Computed values

## clean ruthenium (0001) surface, reaction Ru(tmm)(CO)3 → C7H5O3Ru* + H* (by C-H scission; Ru(tmm)(CO)3 = tricarbonyl(trimethylenemethane)ruthenium), 1.01 nm² supercell
optB88-vdW//r2SCAN+rVV10 results
remark: not checked against measurements
energy of the adsorbed products relative to the separated reactants: -3.30 eV

## clean molybdenum (110) surface, reaction Mo(NMe2)4 → C8H23MoN4* + H* (by C-H scission; Mo(NMe2)4 = tetrakis(dimethylamido)molybdenum), 1.12 nm² supercell
r2SCAN+rVV10 results
remark: not checked against measurements; other bonds change too
energy of the adsorbed products relative to the separated reactants, with surface annealing: -5.67 eV